(Ba, W) co-doped monoclinic ZrO<sub>2</sub> (P21/c) with 6.25% Ba and 6.25% W on the cation sites, zero pressure, one Zr<sub>28</sub>Ba<sub>2</sub>W<sub>2</sub>O<sub>64</sub> SQS
functional: r²SCAN+rVV10
monoclinic angle: 97.4 degrees
volume per cation site: 36.44 Å³

m-HfO<sub>2</sub> (space group P21/c) with substitutional La at 3.12% and Al at 3.12% of cation sites plus charge-compensating vacancies at 1.56% of O sites, zero pressure, one Hf<sub>30</sub>LaAlO<sub>63</sub> SQS
functional: r²SCAN+rVV10
monoclinic angle: 98.8 degrees
volume per cation site: 34.36 Å³

m-ZrO<sub>2</sub> (space group P21/c) with substitutional La at 6.25% and Ti at 3.12% of cation sites plus charge-compensating vacancies at 1.56% of O sites, zero pressure, one Zr<sub>29</sub>La<sub>2</sub>TiO<sub>63</sub> SQS
functional: r²SCAN+rVV10
monoclinic angle: 98.6 degrees
volume per cation site: 35.60 Å³

monoclinic (P21/c) ZrO2 with Y on 12.5% of the cation sites, Ti on 6.25% of the cation sites and compensating vacancies on 3.12% of the O sites, stress-free, one quasi-random Zr26Y4Ti2O62 cell
functional: r²SCAN+rVV10
monoclinic angle: 99.1 degrees
volume per cation site: 35.32 Å³

m-ZrO<sub>2</sub> (space group P21/c) with substitutional Al at 12.5% and Ge at 6.25% of cation sites plus charge-compensating vacancies at 3.12% of O sites, zero pressure, one Zr<sub>26</sub>Al<sub>4</sub>Ge<sub>2</sub>O<sub>62</sub> SQS
functional: r²SCAN+rVV10
monoclinic angle: 98.8 degrees
volume per cation site: 34.13 Å³

monoclinic (P21/c) ZrO2 with Ti on 6.25% of the cation sites, clamped to the polar phase's (001) plane at -1% biaxial strain, in its own lowest orientation, one quasi-random Zr30Ti2O64 cell
functional: r²SCAN+rVV10
monoclinic angle: 98.2 degrees
volume per cation site: 34.07 Å³
mean in-plane stress (positive if tensile): -4.5 GPa

m-Hf<sub>0.5</sub>Zr<sub>0.5</sub>O<sub>2</sub> (space group P21/c) with substitutional Gd at 6.25% and Ge at 3.12% of cation sites plus charge-compensating vacancies at 1.56% of O sites, zero pressure, one Zr<sub>15</sub>Hf<sub>14</sub>Gd<sub>2</sub>GeO<sub>63</sub> SQS
functional: r²SCAN+rVV10
monoclinic angle: 99.3 degrees
volume per cation site: 35.10 Å³

monoclinic (P21/c) Hf0.5Zr0.5O2, clamped to the polar phase's (001) plane at +1% biaxial strain, in its own lowest orientation, one quasi-random Hf16Zr16O64 cell
functional: r²SCAN+rVV10
monoclinic angle: 99.0 degrees
volume per cation site: 34.79 Å³
mean in-plane stress (positive if tensile): 3.6 GPa

monoclinic (P21/c) Hf0.5Zr0.5O2 with La on 6.25% of the cation sites and F on 3.12% of the anion sites, stress-free, one quasi-random Hf15Zr15La2O62F2 cell
functional: r²SCAN+rVV10
monoclinic angle: 98.8 degrees
volume per cation site: 35.53 Å³

HfO<sub>2</sub> (monoclinic, P21/c), film constrained in plane to the (001) net of the polar phase, biaxially strained by -1%, in its own energetically favored orientation
functional: r²SCAN+rVV10
monoclinic angle: 98.4 degrees
volume per cation site: 33.63 Å³
mean in-plane stress (positive if tensile): -5.3 GPa

monoclinic HfO<sub>2</sub>, space group P21/c, doped with barium (9.38% of cation sites) and containing 4.69% compensating oxygen vacancies, zero pressure, one Hf<sub>29</sub>Ba<sub>3</sub>O<sub>61</sub> SQS
functional: r²SCAN+rVV10
monoclinic angle: 97.9 degrees
volume per cation site: 35.23 Å³

monoclinic (P21/c) ZrO2 with Ca on 3.12% of the cation sites and compensating vacancies on 1.56% of the O sites, clamped to the polar phase's (001) plane at +3% biaxial strain, in its own lowest orientation, one quasi-random Zr31CaO63 cell
functional: r²SCAN+rVV10
monoclinic angle: 99.6 degrees
volume per cation site: 35.79 Å³
mean in-plane stress (positive if tensile): 3.5 GPa